Task: estimate the PBEsol+DMFT result for a Fe_Pb center in α-lead(IV) oxide (Pbcn, No. 60) (dopant: Fe, 12.5%).
Answer: largest long-lived d-shell local moment in the paramagnetic state 3.238 μB and maximum short-time (τ = 0) d-shell moment 3.456 μB

Task: estimate the PBEsol+DMFT result for the (0001) surface of NbCo3 (R-3m) (8.2 Å film).
Answer: largest long-lived d-shell local moment in the paramagnetic state 0.535 μB, maximum short-time (τ = 0) d-shell moment 1.764 μB and quasiparticle mass enhancement factor m*/mb 1.717

Q: What does PBEsol+DMFT give for Ni substituting for Al in beta-Al2TiO5 (Cmcm) (25% Ni)?
A: The largest long-lived d-shell local moment in the paramagnetic state is 0.993 μB and the maximum short-time (τ = 0) d-shell moment is 1.381 μB.

Q: What does PBEsol+DMFT give for ZrMoSi (Pnma)?
A: The largest long-lived d-shell local moment in the paramagnetic state is 0.084 μB, the maximum short-time (τ = 0) d-shell moment is 1.734 μB and the quasiparticle mass enhancement factor m*/mb is 1.061.

Q: What does PBEsol+DMFT give for the (001) surface of NbNiO4 (C2/m, No. 12) (d_slab = 12.2 Å)?
A: The largest long-lived d-shell local moment in the paramagnetic state is 1.335 μB and the maximum short-time (τ = 0) d-shell moment is 1.592 μB.

Q: What does PBEsol+DMFT give for a F_i× center in Ca6FeN5 (P6_3/mcm, No. 193) (calculated in a cell of 24 atoms)?
A: The largest long-lived d-shell local moment in the paramagnetic state is 2.681 μB and the maximum short-time (τ = 0) d-shell moment is 2.934 μB.

Task: estimate the PBEsol+DMFT result for a Ni_Mn center in AgAu4Mn (P4/mmm, No. 123) (substitution level 1/4) (remark: not the ground state).
Answer: largest long-lived d-shell local moment in the paramagnetic state 3.945 μB and maximum short-time (τ = 0) d-shell moment 4.024 μB

Q: What does PBEsol+DMFT give for a V_Ge× center in GeNi2PY (I4mm, No. 107) (calculated in a cell of 25 atoms)?
A: The largest long-lived d-shell local moment in the paramagnetic state is 0.071 μB and the maximum short-time (τ = 0) d-shell moment is 0.981 μB.

Task: estimate the PBEsol+DMFT result for an Au_Co center (next to 9 Co and 3 Rh) in Co2Rh2Ru (P3m1, No. 156) (dopant: Au, 25%).
Answer: largest long-lived d-shell local moment in the paramagnetic state 1.154 μB and maximum short-time (τ = 0) d-shell moment 1.742 μB

Q: What does PBEsol+DMFT give for a Ti_Nb center in cubic BaNbO3 (dopant: Ti, 25%)?
A: The largest long-lived d-shell local moment in the paramagnetic state is 0.231 μB and the maximum short-time (τ = 0) d-shell moment is 1.476 μB.

Task: estimate the PBEsol+DMFT result for a Ti_Sc center in In3LaSc2 (P4/mmm, No. 123) (substitution level 1/8).
Answer: largest long-lived d-shell local moment in the paramagnetic state 0.549 μB and maximum short-time (τ = 0) d-shell moment 1.775 μB

Q: What does PBEsol+DMFT give for a V_Pd× center (next to 8 Pd and 4 Pt) in Pd3Pt2 (I4/mmm, No. 139) (calculated in a cell of 25 atoms)?
A: The largest long-lived d-shell local moment in the paramagnetic state is 0.099 μB and the maximum short-time (τ = 0) d-shell moment is 0.775 μB.

Task: estimate the PBEsol+DMFT result for Fe6IrSn (C2/m, No. 12).
Answer: largest long-lived d-shell local moment in the paramagnetic state 2.356 μB and maximum short-time (τ = 0) d-shell moment 2.644 μB

Task: estimate the PBEsol+DMFT result for MnPd2Pt (P4/mmm, No. 123).
Answer: largest long-lived d-shell local moment in the paramagnetic state 4.034 μB and maximum short-time (τ = 0) d-shell moment 4.125 μB

Q: What does PBEsol+DMFT give for Ge3Ta3Ti2V (Amm2, No. 38)?
A: The largest long-lived d-shell local moment in the paramagnetic state is 0.447 μB, the maximum short-time (τ = 0) d-shell moment is 1.886 μB and the quasiparticle mass enhancement factor m*/mb is 1.219.

Task: estimate the PBEsol+DMFT result for a Tl_In center (site 1 of 2) in In5Ti2 (P4/mbm, No. 127) (substitution level 1/20).
Answer: largest long-lived d-shell local moment in the paramagnetic state 0.427 μB and maximum short-time (τ = 0) d-shell moment 1.706 μB

Q: What does PBEsol+DMFT give for Cl substituting for F in MgTl2MnF6 (Fm-3m) (1 in 18)?
A: The largest long-lived d-shell local moment in the paramagnetic state is 4.922 μB and the maximum short-time (τ = 0) d-shell moment is 4.929 μB.

Task: estimate the PBEsol+DMFT result for a (110) film of MnCo2Al (about 10 Å thick, with Si for the outermost Al).
Answer: largest long-lived d-shell local moment in the paramagnetic state 3.668 μB and maximum short-time (τ = 0) d-shell moment 3.802 μB

Task: estimate the PBEsol+DMFT result for Nb2Si6Ta (C222, No. 21).
Answer: largest long-lived d-shell local moment in the paramagnetic state 0.063 μB, maximum short-time (τ = 0) d-shell moment 1.710 μB and quasiparticle mass enhancement factor m*/mb 1.043

Q: What does PBEsol+DMFT give for the (001) surface of Ti5C4O (Immm) (15.2 Å film)?
A: The largest long-lived d-shell local moment in the paramagnetic state is 0.083 μB, the maximum short-time (τ = 0) d-shell moment is 1.539 μB and the quasiparticle mass enhancement factor m*/mb is 1.141.

Task: estimate the PBEsol+DMFT result for a N_O center (site 3 of 3) in BaO8Ru2 (P-1, No. 2) (substitution level 1/24).
Answer: largest long-lived d-shell local moment in the paramagnetic state 0.593 μB and maximum short-time (τ = 0) d-shell moment 1.732 μB

Q: What does PBEsol+DMFT give for MnCoNi2 (P4/mmm)?
A: The largest long-lived d-shell local moment in the paramagnetic state is 2.984 μB and the maximum short-time (τ = 0) d-shell moment is 3.296 μB.

Q: What does PBEsol+DMFT give for the (010) surface of MnFe2Co8Ni (Cmm2) (5.2 Å film)?
A: The largest long-lived d-shell local moment in the paramagnetic state is 2.854 μB and the maximum short-time (τ = 0) d-shell moment is 3.229 μB.

Q: What does PBEsol+DMFT give for a V_Zr× center (site 2 of 3) in CrN7Zr6 (R-3m, No. 166) (calculated in a cell of 42 atoms)?
A: The largest long-lived d-shell local moment in the paramagnetic state is 2.433 μB and the maximum short-time (τ = 0) d-shell moment is 2.771 μB.

Q: What does PBEsol+DMFT give for AlB2-type chromium diboride?
A: The largest long-lived d-shell local moment in the paramagnetic state is 1.053 μB and the maximum short-time (τ = 0) d-shell moment is 2.143 μB.

Task: estimate the PBEsol+DMFT result for the (100) surface of Ge2Mn2Tm (I4/mmm, No. 139) (d_slab = 3.9 Å).
Answer: largest long-lived d-shell local moment in the paramagnetic state 3.092 μB and maximum short-time (τ = 0) d-shell moment 3.339 μB

Q: What does PBEsol+DMFT give for Al4CoIr2Rh (R-3m, No. 166)?
A: The largest long-lived d-shell local moment in the paramagnetic state is 0.316 μB and the maximum short-time (τ = 0) d-shell moment is 1.371 μB.

Task: estimate the PBEsol+DMFT result for the (10-10) surface of CoW (R-3m, No. 166) (d_slab = 3.9 Å).
Answer: largest long-lived d-shell local moment in the paramagnetic state 0.786 μB, maximum short-time (τ = 0) d-shell moment 1.623 μB and quasiparticle mass enhancement factor m*/mb 1.776

Q: What does PBEsol+DMFT give for Al2Co7NiSc2 (Pm, No. 6) (large pair separation)?
A: The largest long-lived d-shell local moment in the paramagnetic state is 0.518 μB and the maximum short-time (τ = 0) d-shell moment is 1.510 μB.

Q: What does PBEsol+DMFT give for Pd2NiGe4 (C2/m)?
A: The largest long-lived d-shell local moment in the paramagnetic state is 0.048 μB, the maximum short-time (τ = 0) d-shell moment is 0.987 μB and the quasiparticle mass enhancement factor m*/mb is 1.069.

Q: What does PBEsol+DMFT give for the (0001) surface of Ir2RuSi2 (P-3m1, No. 164) (d_slab = 10.2 Å)?
A: The largest long-lived d-shell local moment in the paramagnetic state is 0.139 μB, the maximum short-time (τ = 0) d-shell moment is 1.403 μB and the quasiparticle mass enhancement factor m*/mb is 1.106.

Task: estimate the PBEsol+DMFT result for YFe2BSi (I4mm).
Answer: largest long-lived d-shell local moment in the paramagnetic state 1.204 μB, maximum short-time (τ = 0) d-shell moment 2.064 μB and quasiparticle mass enhancement factor m*/mb 2.676